DFT results

C15 TmAl2
functional: DFT-r2SCAN
free-carrier plasma frequency: 4.00 eV
rms electron group velocity at EF: 4.42 ×10⁵ m/s
product of resistivity and mean free path: 15.2 ×10⁻¹⁶ Ω m²

Tl2Zn3RuF12 [R-3m]
functional: DFT-r2SCAN
electron density-of-states effective mass: 13 m_0
CB effective density of states at 300 K: 1.1e+21 cm^-3
energy of the next same-spin conduction band above the lowest conduction band: 0.00 eV
exchange splitting between the conduction band minima of the two spin channels: 1.82 eV
valence band DOS mass: 15 m_0
effective density of states in the valence band at 300 K: 1.5e+21 cm^-3

MgZrPd2Ga2 [P-3m1]
functional: DFT-r2SCAN
worst-axis ρ0λ: 11.4 ×10⁻¹⁶ Ω m²

TiPdPtCu [No. 119]
functional: DFT-r2SCAN
unscreened intraband plasma energy: 4.37 eV
minimum Drude plasma frequency over polarization directions: 3.53 eV
energy of the lowest plasmon mode: 10.89 eV
opaque-surface solar absorptance α_sol: 43 %
daylight transmittance of a 10 nm film: 16 %
width of the energy range where the principal components of Re ε differ in sign: 0.27 eV

La2AlN3 [C2/c]
functional: DFT-r2SCAN
bulk modulus B: 134 GPa

Cs2N2Te [No. 166]
functional: r2SCAN+rVV10 shifted to the HSE06 gap
real part of the refractive index at 589 nm with the electric field perpendicular to c: 2.43
refractive index at 589 nm for light polarized along c: 2.35

Nb3ZnC2 [No. 194]
functional: DFT-r2SCAN
optical dielectric constant (real part, 633 nm): 1.2
imaginary part of the dielectric constant at a wavelength of 633 nm: 29

CaCrFeP2 [No. 119]
functional: DFT-r2SCAN
Ca 3d partial density of states at the Fermi level per eV per Ca atom: 0.074
Cr 3d partial density of states at the Fermi level per eV per Cr atom: 0.35
Fe 3d partial density of states at the Fermi level per eV per Fe atom: 0.38
P 3p partial density of states at the Fermi level per eV per P atom: 0.080